According to PBEsol, CoAl in Pm-3m (in biaxial tension in (110), equal strains in the plane, free along its normal) (remark: not checked against measurements) has an ideal biaxial strength (first maximum of the true stress) of 24.2 GPa and a biaxial ε_eng at σ_peak of 12 %.